First-principles data

compound, symmetry, case, theory, remark, result, lab value
Ag7Cu6Al, Pm, "neutral Ag vacancy (next to 8 Ag, 2 Al and 2 Cu), 28-atom cell", DFT (LDA), -, DOS within ~0.4 eV of EF 0.298 states/eV per atom, -
PdNiSi2, Pmn21, "(010) surface, 10.7 Å film", DFT-r2SCAN, -, WF 4.79 eV, -
FeCo7, P-6m2, -, DFT-PBEsol, doubtful, DOS within ~0.4 eV of EF 1.049 states/eV per atom; spin polarisation in the vicinity of the Fermi level -49.18 %; alloy formation energy referenced to the P63/mmc phases of cobalt and iron 20.23 meV atom⁻¹, -
SnGe5, Imm2, "(010) surface, 6.2 Å film, hydrogen-capped", WC, doubtful: it includes the strain energy of another functional's geometry, surface formation energy with respect to the bulk and H2 molecules 0.254 J m-2, -
SnGeSeTe, R3m, "(11-20) facet, 8.3 Å thin film", DFT (LDA), -, CBM depth below vacuum 4.28 eV, -
LaYAl2O6, R32, "neutral La(Y), 40-site supercell, all Δμ = 0 relative to the elemental phases", SevenNet-0 (machine-learned potential), -, ΔEf -0.13 eV, -
Ge3C, P3m1, "(11-20) surface, 3.6 Å film", optB88-vdW, -, DOS within ~0.2 eV of EF 0.183 states/eV per atom, -
Ge2Sn, P3m1, "In substituting for Sn (site 2 of 2), 1 in 8", revTPSS, -, DOS within ~0.4 eV of EF 0.138 states/eV per atom, -
Cd5ZnO6, C2/m, -, DFT-PBE, -, volume 13.0 Å^3/atom, -
Al2PAs, R3m, -, DFT-PBEsol, -, transverse acoustic velocity vT in polycrystalline form 3.719 km/s; ΘD (elastic) 441.9 K, -
Co3Pd2, I4/mmm, "(110) facet, 3.7 Å thin film", MACE-MPA-0 (machine-learned potential), -, surface energy σ 1.77 J m-2, -
CdCl2-type CoCl2, -, "ultrathin sheet, 2L", PBE+U, -, maximum site-projected spin moment 2.654 μB, -
In2PSb, P3m1, "(11-20) facet, 8.9 Å thin film", PBE+D3, -, CBM depth below vacuum 3.93 eV, -
PtNiGe, Pmmn, "Cu(Ni), 25% Cu-doped", DFT-PBE, -, DOS within ~0.4 eV of EF 0.456 states/eV per atom, -
MoTe4Br, P-1, "sheet, 2 layers", rVV10, doubtful, directionally averaged hole effective mass (harmonic mean) 0.832 m₀, -
InPb, R-3m, "(11-20) facet, 3.5 Å thin film", RPBE, -, WF 3.46 eV, -
θ-Al2O3, -, "(100) facet, 5.8 Å thin film", DFT-PBE, -, surface energy σ 0.56 J m-2, Al2O3 (phase not stated): mean surface energy = 0.905 J/m² (polycrystal)
RuAl, P4/mmm, "Ga(Al), 25% Ga-doped, under +3% (001) epitaxial strain", DFT-PBEsol, -, DOS within ~0.4 eV of EF 0.763 states/eV per atom, -
In8Te4SeS3, -, sheet, DFT-PBEsol, -, average nearest-neighbour interatomic distance 2.682 Å; z_max − z_min of the atomic positions 5.497 Å; a-axis lattice constant 8.161 Å; average distance from Se to its 3 nearest neighbors 2.678 Å; average distance from S to its 3 nearest neighbors 2.572 Å, -
Fe3Ni2, C2/m, "(001) facet, 11.0 Å thin film", DFT-PBE, -, surface energy σ 2.30 J m-2, -
Si4CGe3, Amm2, "neutral Ge(i), 32-site supercell, all Δμ = 0 relative to the elemental phases", PBE+D3, doubtful: it includes the strain energy of another functional's geometry, ΔEf 0.41 eV, -
InScZnO4, R3m, "(11-20) facet, 8.5 Å thin film", DFT-PBEsol, -, CBM depth below vacuum 3.52 eV, -
HfNbC2, -, "slab model of the (11-20) surface, film thickness ~8 Å, {110}-oriented with respect to the parent cubic axes, W in place of the outermost Nb", DFT-PBE, -, WF 3.82 eV, -
ZrSi5C6, R3, -, DFT-PBE, -, a-axis lattice constant 5.580 Å; length of lattice vector c 15.19 Å, -